Relaxed structures from a DFT study of randomly placed Sb atoms on Ir sites in Ir (Fm-3m); 12.0 per 100 lattice sites

They can include metastable forms, forms that only their symmetry keeps from distorting, and reference structures, such as a clean host or a free molecule. Many lattices were held, and may come from another functional. Learned potentials proposed many of the starting structures, and made any amorphous part.

A periodic cell (183 Ir and 25 Sb atoms), relaxed in PBEsol with the lattice free:
208
Lattice="3.9137 -9.7606 9.741 3.8891 -7.799 -11.6697 13.6286 5.8403 0.0115" pbc="T T T"
Ir 5.843 -7.722 -9.779
Ir 17.443 -3.925 -9.777
Ir 9.815 -3.781 -9.757
Sb 7.915 -5.94 -9.676
Ir 11.691 -5.918 -9.698
Ir 15.535 -1.996 -9.693
Ir 13.678 -3.937 -9.616
Sb 5.825 -9.783 -8.083
Ir 3.817 -7.798 -7.795
Ir 11.694 -7.83 -7.754
Ir 5.835 -5.852 -7.77
Ir 17.485 -5.897 -7.753
Ir 7.819 -3.91 -7.75
Ir 13.679 -1.943 -7.75
Ir 15.55 0.002 -7.82
Ir 9.743 -9.769 -7.74
Ir 7.806 -7.892 -7.706
Ir 9.78 -5.904 -7.738
Ir 13.662 -5.898 -7.729
Sb 11.684 -4.017 -7.694
Ir 15.577 -3.942 -7.725
Sb 5.837 -7.926 -5.869
Ir 7.834 -5.839 -5.891
Ir 5.793 -3.876 -5.917
Ir 13.625 -0.035 -5.85
Ir 9.763 -11.725 -5.814
Ir 7.935 -9.821 -5.79
Ir 11.699 -9.742 -5.847
Ir 9.772 -7.835 -5.831
Ir 13.62 -7.804 -5.811
Ir 17.471 -7.83 -5.796
Ir 3.896 -5.872 -5.838
Ir 11.706 -5.941 -5.762
Ir 15.566 -5.904 -5.815
Ir 9.757 -3.91 -5.8
Ir 13.705 -3.937 -5.793
Ir 17.399 -3.922 -5.825
Ir 7.713 -2.015 -5.842
Ir 11.727 -1.992 -5.81
Ir 15.57 -1.924 -5.815
Sb 15.56 1.926 -5.836
Sb 5.868 -11.769 -5.749
Ir 7.814 -0.015 -4.078
Ir 7.69 -3.922 -3.954
Ir 5.777 -1.904 -3.991
Ir 9.779 -13.635 -3.853
Ir 7.867 -11.73 -3.874
Ir 11.684 -11.666 -3.913
Ir 15.518 -11.621 -3.852
Ir 5.815 -9.766 -3.885
Ir 9.812 -9.734 -3.906
Ir 13.618 -9.743 -3.888
Ir 3.821 -7.833 -3.855
Ir 7.868 -7.791 -3.936
Ir 15.55 -7.811 -3.92
Sb 5.826 -5.86 -3.888
Ir 9.737 -5.911 -3.934
Ir 13.61 -5.863 -3.892
Ir 17.503 -5.874 -3.875
Ir 3.856 -3.865 -3.907
Ir 11.724 -3.917 -3.942
Ir 15.556 -3.897 -3.863
Ir 9.726 -2.062 -3.854
Ir 13.63 -1.968 -3.89
Ir 11.805 -0.024 -3.901
Ir 13.659 1.949 -3.868
Ir 17.491 -9.706 -3.838
Ir 11.703 -7.822 -3.842
Ir 19.479 -7.812 -3.847
Ir 15.562 -0.047 -3.848
Sb 7.656 -1.791 -2.072
Ir 9.699 -15.578 -1.981
Sb 15.585 -13.815 -2.032
Ir 7.79 -13.579 -1.952
Ir 9.828 -11.67 -1.976
Ir 13.525 -11.618 -1.962
Ir 15.56 -9.657 -1.966
Ir 3.82 -5.842 -1.958
Sb 9.795 -4.087 -2.002
Ir 17.548 -3.913 -1.961
Ir 3.861 -1.963 -1.951
Sb 9.865 0.212 -2.029
Ir 11.793 1.969 -1.956
Ir 11.681 -13.691 -1.905
Ir 17.372 -11.754 -1.912
Ir 5.794 -11.734 -1.931
Sb 19.476 -9.797 -1.905
Sb 7.797 -9.74 -1.949
Ir 11.647 -9.724 -1.931
Ir 5.843 -7.808 -1.935
Ir 9.801 -7.785 -1.906
Ir 13.627 -7.844 -1.933
Ir 17.486 -7.763 -1.918
Ir 7.822 -5.941 -1.887
Ir 11.763 -5.889 -1.929
Sb 15.548 -5.821 -1.906
Ir 1.949 -3.927 -1.94
Ir 13.574 -3.89 -1.929
Ir 15.504 -2.012 -1.932
Ir 11.626 -1.899 -1.863
Ir 5.726 -0.013 -1.903
Ir 13.655 -0.016 -1.912
Ir 13.7 3.875 -1.904
Sb 5.729 -3.95 -1.744
Ir 7.801 -15.65 0.022
Sb 9.656 -13.543 0.015
Ir 7.727 -11.662 0.018
Ir 11.742 -11.663 0.004
Sb 15.578 -11.502 0.025
Ir 9.74 -9.768 0.036
Ir 13.596 -9.69 0.037
Ir 17.59 -9.691 0.022
Sb 3.892 -7.794 0.012
Ir 11.684 -7.783 0.027
Ir 15.557 -7.834 0.025
Ir 19.508 -7.752 0.046
Ir 13.612 -5.874 0.041
Ir 17.543 -5.854 0.05
Ir 1.964 -1.975 0.008
Ir 5.871 -1.974 0.041
Ir 13.637 -1.968 0.018
Ir 3.894 -0.065 -0.023
Ir 15.543 -0.056 0
Ir 0.112 -0.006 -0.007
Ir 7.816 -0.039 0.024
Ir 5.806 1.9 -0.031
Ir 13.692 1.914 0.034
Sb 11.63 3.916 -0.022
Ir 5.795 -9.752 0.067
Ir 7.791 -7.786 0.052
Ir 5.881 -5.908 0.081
Ir 9.767 -5.91 0.087
Ir 3.815 -3.935 0.08
Ir 7.849 -3.931 0.089
Ir 11.776 -3.945 0.06
Ir 15.548 -3.892 0.075
Ir 11.818 0.015 0.091
Ir 9.8 1.87 0.095
Sb 9.817 -1.97 0.248
Ir 9.743 -11.687 1.949
Ir 5.852 -11.647 1.945
Ir 7.812 -9.749 1.928
Ir 11.654 -9.739 1.907
Ir 13.656 -7.772 1.921
Ir 17.52 -7.795 1.921
Ir 15.606 -5.868 1.935
Ir 1.936 -3.989 1.938
Ir 3.966 -1.965 1.913
Ir 7.764 -13.667 1.974
Ir 13.545 -11.692 1.992
Ir 15.617 -9.718 2.011
Ir 5.873 -7.827 2.005
Ir 9.731 -7.823 1.979
Ir 7.796 -5.867 1.984
Ir 3.901 -5.825 1.989
Ir 11.67 -5.845 1.982
Ir 5.862 -3.917 1.96
Ir 9.757 -3.948 2.024
Ir 13.633 -3.918 1.973
Ir 17.52 -3.931 2.007
Ir 7.767 -1.993 2.039
Ir 11.774 -1.957 2.024
Ir 15.557 -1.948 2.006
Ir 5.907 -0.071 1.962
Ir 9.759 0.016 2.019
Ir 13.667 -0.008 1.981
Ir 11.708 1.881 2.017
Ir 9.735 -9.753 3.821
Ir 11.684 -7.768 3.791
Ir 13.676 -5.851 3.828
Ir 15.579 -3.895 3.821
Ir 7.775 -11.674 3.874
Ir 5.861 -9.771 3.865
Sb 13.682 -9.786 3.879
Ir 3.925 -7.761 3.877
Ir 7.765 -7.807 3.885
Ir 15.652 -7.768 3.92
Ir 5.879 -5.868 3.895
Ir 9.744 -5.876 3.913
Ir 17.526 -5.867 3.893
Ir 3.965 -3.916 3.897
Ir 7.798 -3.931 3.896
Ir 11.693 -3.898 3.89
Ir 9.738 -1.959 3.916
Ir 13.651 -1.931 3.942
Ir 11.695 -0.066 3.933
Ir 15.592 -0.018 3.895
Ir 7.717 -9.809 5.849
Sb 9.622 -7.947 5.841
Ir 5.926 -7.794 5.838
Ir 13.679 -7.755 5.763
Ir 4.01 -5.876 5.835
Ir 15.643 -5.924 5.834
Ir 7.773 -5.795 5.842
Ir 11.623 -1.957 5.829
Ir 5.85 -11.702 5.891
Sb 11.674 -5.848 5.863
Ir 9.701 -3.879 5.85
Sb 17.53 -3.884 5.857
Sb 13.799 -3.782 5.903
Ir 15.638 -1.809 5.861
Ir 11.642 -7.89 7.726
Ir 13.668 -5.876 7.731
Ir 5.874 -9.746 7.824
Ir 3.961 -7.758 7.777
Ir 7.745 -7.782 7.846
Ir 9.654 -5.805 7.81
Ir 15.644 -3.892 7.83

A periodic cell (183 Ir and 25 Sb atoms), relaxed in PBEsol with the lattice free:
208
Lattice="3.8749 -7.7848 -11.6868 -11.7103 3.8833 -7.8138 7.7932 11.6698 -3.8762" pbc="T T T"
Ir -1.996 3.888 -21.426
Ir -0.03 5.825 -21.447
Ir -2.065 1.921 -19.562
Ir -5.875 -1.895 -19.512
Ir -3.934 -0.001 -19.488
Ir -3.921 3.885 -19.513
Ir -0.05 3.924 -19.526
Ir -1.959 5.776 -19.451
Ir 1.89 5.828 -19.498
Ir 5.756 5.838 -19.491
Ir -0.009 7.776 -19.452
Sb -0.209 1.926 -17.714
Ir -3.991 -1.921 -17.556
Ir -2.053 -0.067 -17.561
Ir -5.875 0.002 -17.557
Ir 3.951 1.96 -17.557
Ir -0.025 5.843 -17.576
Ir -1.962 7.752 -17.562
Ir -5.894 -3.9 -17.477
Ir -7.822 -1.947 -17.547
Ir -3.93 1.931 -17.53
Ir 1.812 3.703 -17.482
Ir -2.055 3.898 -17.543
Ir 5.807 3.933 -17.511
Sb 3.812 5.787 -17.541
Ir -3.941 5.852 -17.516
Ir 1.899 7.797 -17.52
Ir -0.025 9.725 -17.527
Ir 0.006 0.072 -15.751
Ir -3.946 -3.861 -15.621
Ir -0.074 -3.889 -15.553
Ir 1.889 -1.994 -15.645
Ir -5.884 -1.948 -15.608
Ir -2.038 -1.941 -15.635
Ir -7.788 -0.008 -15.637
Ir -3.951 -0.037 -15.597
Ir 3.993 0.03 -15.571
Ir -5.847 1.896 -15.603
Ir -2.094 1.912 -15.622
Ir 5.839 1.957 -15.574
Ir -3.931 3.877 -15.594
Ir 7.744 3.927 -15.578
Ir -5.799 5.847 -15.57
Ir 1.932 5.83 -15.635
Ir -2.041 5.878 -15.591
Ir -0.031 7.738 -15.609
Ir -3.907 7.803 -15.554
Ir 3.875 7.847 -15.616
Ir -1.924 9.65 -15.594
Ir 1.895 9.734 -15.629
Ir 3.919 3.896 -15.539
Sb -0.121 4.068 -15.491
Ir 5.852 5.866 -15.53
Sb 2.081 1.933 -15.402
Ir -2.013 -3.91 -13.672
Ir -3.945 -1.963 -13.694
Sb -0.055 -1.914 -13.693
Ir -9.637 0.003 -13.672
Ir -5.888 -0.02 -13.678
Ir -2.047 0.006 -13.685
Ir -7.8 1.914 -13.651
Ir -3.988 1.924 -13.68
Ir -0.131 1.93 -13.744
Ir -5.854 3.887 -13.657
Ir 3.882 5.814 -13.69
Ir -3.946 5.859 -13.698
Ir 5.768 7.856 -13.731
Ir -0.077 9.736 -13.667
Ir -0.07 -5.827 -13.627
Ir 1.889 -3.963 -13.636
Sb 3.866 -1.94 -13.642
Ir 7.753 -1.941 -13.633
Ir 1.921 -0.075 -13.646
Ir 4.06 1.927 -13.588
Ir 7.741 1.925 -13.604
Ir -2.063 3.866 -13.608
Ir 5.857 3.863 -13.621
Ir 1.958 4.011 -13.592
Ir 7.703 5.949 -13.593
Sb 1.921 7.742 -13.603
Ir -5.837 7.791 -13.62
Ir -1.968 7.781 -13.647
Ir -3.885 9.669 -13.603
Ir 3.822 9.707 -13.642
Ir -1.949 11.65 -13.599
Ir 5.863 -0.006 -13.548
Sb 9.606 3.934 -13.532
Ir -0.077 5.867 -13.531
Ir -3.956 -0.044 -11.77
Ir -0.097 -0.037 -11.757
Ir -2.049 1.913 -11.803
Sb 2.034 1.902 -11.825
Ir -3.984 3.926 -11.787
Ir -2.067 5.83 -11.771
Ir 1.88 -5.749 -11.677
Ir -0.053 -3.864 -11.69
Ir 3.875 -3.908 -11.695
Ir -2.04 -1.95 -11.711
Ir -7.815 -0.038 -11.694
Ir -5.894 1.918 -11.746
Ir -9.716 1.972 -11.718
Ir -0.003 3.749 -11.694
Ir -7.753 3.865 -11.735
Ir -5.881 5.833 -11.716
Sb 5.75 5.75 -11.66
Ir -3.929 7.756 -11.677
Ir 4.004 7.803 -11.708
Ir -0.128 7.854 -11.7
Ir -1.994 9.738 -11.679
Ir 1.886 9.788 -11.713
Ir -0.006 11.641 -11.679
Ir -1.942 13.492 -11.662
Ir 1.949 -1.963 -11.6
Ir 5.894 -1.952 -11.625
Ir 3.964 -0.009 -11.612
Ir 5.864 1.961 -11.605
Ir 7.793 3.837 -11.619
Ir 3.861 3.89 -11.627
Ir 1.956 5.821 -11.599
Ir 9.764 5.847 -11.622
Sb 7.886 7.877 -11.643
Ir -5.822 9.688 -11.614
Ir -3.895 11.652 -11.628
Ir -2.17 3.878 -9.862
Sb -0.174 5.8 -9.904
Ir 1.986 -3.875 -9.757
Ir 3.931 -1.971 -9.762
Ir -0.011 -1.898 -9.785
Ir -2.021 -0.089 -9.762
Ir -5.918 -0.045 -9.804
Ir 1.892 0.003 -9.806
Sb -0.138 1.836 -9.783
Ir -7.815 1.899 -9.809
Sb -3.952 1.881 -9.755
Ir -9.723 3.833 -9.804
Ir -5.868 3.898 -9.812
Ir -3.952 5.837 -9.801
Ir -0.07 9.723 -9.774
Ir 5.89 0.001 -9.742
Ir 3.907 1.988 -9.682
Ir 5.832 3.842 -9.653
Ir 7.814 5.734 -9.721
Ir -7.771 5.858 -9.749
Ir -5.869 7.742 -9.747
Ir -2.03 7.837 -9.748
Sb 2.098 7.844 -9.742
Ir 5.845 7.788 -9.653
Ir -3.921 9.737 -9.72
Ir 3.872 9.778 -9.75
Ir 1.881 11.637 -9.719
Ir -1.947 11.659 -9.702
Ir -0.037 13.578 -9.68
Ir 1.902 3.973 -9.559
Ir 3.897 5.818 -9.617
Sb -11.599 3.837 -7.939
Ir -1.999 5.74 -7.882
Ir -3.951 7.739 -7.882
Ir 0.143 7.709 -7.911
Sb 7.954 7.697 -7.896
Ir -1.953 -1.937 -7.811
Ir 2.009 -1.918 -7.82
Ir -3.921 -0.116 -7.822
Ir 0.033 0.001 -7.786
Sb 3.913 0.006 -7.804
Ir -5.9 1.869 -7.818
Ir -1.904 1.969 -7.847
Sb -7.82 3.85 -7.813
Ir -3.95 3.931 -7.827
Ir 3.905 3.868 -7.75
Ir 5.859 5.784 -7.753
Ir -5.844 5.852 -7.799
Ir -1.93 9.663 -7.803
Ir 1.968 9.767 -7.75
Sb 5.748 9.902 -7.842
Ir -0.037 11.598 -7.788
Ir 3.824 11.737 -7.751
Ir 2.029 1.95 -7.706
Ir 2.098 5.851 -7.611
Ir 3.994 7.828 -7.641
Sb 0.029 3.898 -7.543
Sb -1.826 7.586 -5.99
Ir 0.042 -1.869 -5.879
Ir -1.928 0.054 -5.925
Sb -3.928 1.945 -5.883
Ir -5.901 3.897 -5.855
Ir -3.992 5.789 -5.87
Ir 7.742 9.589 -5.935
Ir 1.937 -0.023 -5.82
Ir -0.026 1.881 -5.81
Ir 3.982 1.979 -5.804
Ir -2.03 3.901 -5.801
Ir 0.12 5.838 -5.765
Ir 3.937 5.778 -5.756
Ir 1.986 7.805 -5.818
Ir 5.798 11.723 -5.773
Ir 2.045 3.856 -5.719
Ir 3.807 9.79 -5.744
Sb 5.803 7.726 -5.629
Ir -0.024 -0.007 -3.85
Ir -1.935 1.931 -3.864
Sb 1.959 1.936 -3.861
Ir -0.046 3.903 -3.925
Ir 2.011 5.822 -3.876
Ir 3.989 3.943 -3.827
Ir 3.84 7.787 -3.819
Ir 5.817 9.754 -3.828
Ir -0.01 2.004 -1.939
Ir 1.983 3.912 -1.892

A periodic cell (183 Ir and 25 Sb atoms), relaxed in PBEsol with the lattice free:
208
Lattice="-0.0147 11.6902 -7.7884 -0.0188 -7.7916 -11.6797 -15.6137 0.0021 -0.0265" pbc="T T T"
Ir -3.878 3.872 -19.429
Ir -11.8 2.016 -17.584
Ir -9.726 3.826 -17.559
Ir -7.774 1.925 -17.486
Ir -3.891 1.944 -17.504
Ir -13.705 3.903 -17.541
Ir -5.841 3.931 -17.476
Ir -1.944 3.867 -17.506
Sb -15.636 1.824 -17.422
Ir -5.848 -1.929 -15.564
Ir -2.018 -1.91 -15.59
Ir -7.766 -0.021 -15.588
Ir -3.924 -0.004 -15.576
Ir -11.781 0.101 -15.629
Ir -5.817 1.949 -15.607
Ir -9.849 1.993 -15.589
Ir -7.812 3.871 -15.645
Ir -3.895 3.888 -15.581
Ir -13.752 5.853 -15.557
Ir -5.838 5.858 -15.563
Ir -0.057 -0.025 -15.506
Ir -13.678 1.978 -15.511
Ir -2.015 1.965 -15.523
Ir -11.768 3.834 -15.517
Ir -0.028 3.93 -15.531
Ir -9.745 5.795 -15.493
Ir -1.981 5.814 -15.542
Sb -11.735 -1.766 -13.816
Ir -9.685 -3.866 -13.663
Ir -5.823 -3.864 -13.681
Ir -13.762 -3.774 -13.667
Ir -2.007 -3.834 -13.721
Ir -15.619 -1.91 -13.655
Ir -7.817 -1.908 -13.675
Ir -3.925 -1.916 -13.663
Ir -9.756 0.045 -13.669
Ir -1.98 0.055 -13.658
Sb -7.823 2.004 -13.661
Ir -11.836 5.852 -13.7
Ir -5.809 -0.007 -13.641
Ir -13.747 0.07 -13.639
Ir -11.756 1.91 -13.616
Ir -3.896 1.929 -13.63
Ir -0.068 1.98 -13.621
Ir -13.71 3.888 -13.633
Ir -9.917 3.907 -13.601
Ir -5.716 3.874 -13.638
Ir -1.975 3.893 -13.621
Sb -7.669 5.769 -13.632
Ir -3.858 5.826 -13.629
Ir -0.044 5.835 -13.595
Ir -5.711 7.778 -13.597
Ir -1.987 7.772 -13.641
Sb -13.813 -5.808 -11.752
Ir -7.782 0.013 -11.76
Ir -0.026 7.771 -11.75
Ir -9.729 -5.924 -11.715
Ir -5.784 -5.923 -11.663
Ir -3.995 -3.862 -11.736
Sb -11.632 -3.783 -11.748
Ir -13.747 -1.87 -11.672
Ir -5.855 -1.898 -11.713
Sb -1.989 -1.935 -11.675
Ir -9.765 -1.814 -11.671
Ir -3.913 0.042 -11.688
Ir -0.023 0.038 -11.685
Ir -11.788 0.054 -11.653
Ir -13.712 1.944 -11.7
Ir -5.754 1.944 -11.676
Ir -1.958 1.936 -11.682
Ir -9.903 1.982 -11.707
Ir -11.819 3.857 -11.688
Ir -7.769 3.886 -11.706
Ir -3.907 3.877 -11.684
Ir -0.029 3.887 -11.67
Ir -13.731 5.806 -11.706
Ir -5.784 5.81 -11.664
Ir -1.972 5.831 -11.703
Ir -11.861 7.748 -11.722
Ir -7.757 7.748 -11.688
Ir -3.888 7.717 -11.652
Sb -2.072 -5.691 -11.627
Sb -7.816 -3.852 -11.648
Ir -0.025 -3.766 -11.641
Sb -9.871 5.868 -11.614
Sb -7.924 1.948 -9.853
Ir -7.803 -5.925 -9.816
Ir -9.868 -3.859 -9.757
Ir -5.738 -3.901 -9.762
Ir -11.794 -1.902 -9.757
Ir -9.846 0.004 -9.758
Ir -5.811 -0.048 -9.777
Ir -0.034 1.919 -9.76
Ir -13.713 3.895 -9.784
Ir -1.998 3.885 -9.79
Ir -0.048 5.834 -9.804
Ir -11.79 5.853 -9.751
Ir -5.848 7.713 -9.789
Ir -13.714 7.816 -9.833
Ir -0.051 9.562 -9.774
Ir -3.895 9.69 -9.776
Ir -3.923 -5.845 -9.693
Ir -13.695 -3.884 -9.739
Ir -3.894 -1.963 -9.743
Ir -15.609 -1.918 -9.69
Ir -7.805 -1.8 -9.743
Ir -13.702 0.022 -9.741
Ir -1.948 0.023 -9.698
Ir -3.875 1.942 -9.738
Ir -11.764 1.975 -9.724
Ir -9.814 3.884 -9.723
Ir -5.841 3.91 -9.736
Ir -7.773 5.804 -9.697
Ir -3.876 5.812 -9.718
Ir -1.987 7.735 -9.745
Ir -11.789 9.743 -9.733
Ir -7.824 9.691 -9.746
Sb -11.61 -5.949 -9.557
Ir -15.627 -5.816 -9.62
Ir -1.957 -3.886 -9.616
Ir -9.758 7.761 -9.631
Sb -7.831 -3.911 -8.107
Sb -0.108 11.498 -7.991
Ir -3.89 -3.896 -7.764
Ir -0.036 -3.893 -7.769
Ir -11.771 -3.842 -7.774
Ir -13.711 -1.947 -7.82
Ir -9.873 -1.906 -7.843
Ir -5.821 -1.939 -7.804
Ir -1.937 -1.937 -7.772
Ir -3.875 -0.067 -7.829
Ir -11.733 0.032 -7.839
Ir -0.024 0.02 -7.77
Ir -7.79 0.097 -7.844
Ir -13.68 1.931 -7.829
Ir -2.033 1.913 -7.789
Ir -9.779 1.952 -7.761
Sb -0.122 3.792 -7.772
Ir -11.722 3.876 -7.829
Ir -7.834 3.945 -7.788
Ir -3.854 3.929 -7.79
Ir -9.812 5.812 -7.829
Ir -5.839 5.821 -7.787
Ir -1.958 5.85 -7.797
Sb -13.609 5.977 -7.8
Ir -7.816 7.719 -7.802
Ir -3.92 7.726 -7.802
Ir -0.077 7.741 -7.805
Ir -11.687 7.839 -7.83
Ir -13.679 9.718 -7.801
Sb -5.86 9.695 -7.798
Ir -2.085 9.681 -7.825
Ir -9.722 9.787 -7.826
Ir -11.709 11.635 -7.82
Ir -7.765 11.656 -7.829
Sb -5.773 1.95 -7.683
Ir -13.664 -0.025 -5.952
Ir -13.702 -3.907 -5.882
Ir -9.887 -3.878 -5.916
Sb -7.731 -1.973 -5.945
Ir -3.88 -1.954 -5.859
Ir -0.034 -1.991 -5.88
Ir -11.788 -1.926 -5.937
Ir -9.787 -0.008 -5.927
Ir -2.002 -0.006 -5.887
Ir -11.774 1.938 -5.947
Ir -13.702 3.968 -5.92
Ir -9.787 3.962 -5.904
Ir -7.725 5.802 -5.871
Ir -3.938 5.838 -5.859
Sb -9.758 7.833 -5.856
Ir -5.763 -0.042 -5.827
Ir -15.614 1.897 -5.797
Ir -7.879 1.966 -5.818
Ir -3.851 1.97 -5.79
Ir -5.83 3.915 -5.818
Ir -2.003 3.886 -5.79
Ir -11.691 5.838 -5.801
Ir -0.085 5.887 -5.815
Ir -13.623 7.823 -5.832
Ir -5.84 7.762 -5.815
Ir -2.019 7.753 -5.836
Ir -13.691 -1.971 -3.983
Ir -11.736 -0.068 -3.976
Ir -13.746 5.885 -4.002
Ir -2.009 -2.034 -3.927
Sb -0.099 -0.116 -3.867
Ir -3.914 -0.017 -3.933
Ir -5.804 2.02 -3.931
Ir -1.97 1.951 -3.886
Sb -13.59 2.079 -3.892
Sb -9.907 2.054 -3.894
Ir -7.734 3.937 -3.904
Ir -3.89 3.94 -3.9
Ir -11.738 3.996 -3.946
Ir -0.075 3.962 -3.916
Ir -9.646 5.833 -3.948
Sb -9.933 -2.082 -3.838
Ir -5.758 -2.01 -3.847
Sb -7.605 0.073 -3.781
Ir -13.646 -0.033 -2.07
Ir -2.08 -0.059 -2.032
Ir -9.737 0.036 -1.962
Ir -3.914 1.958 -1.99
Ir -5.732 0.014 -1.917
Ir -7.695 1.964 -1.88
Ir -11.715 1.962 -1.845
Ir -0.154 2.011 -1.841
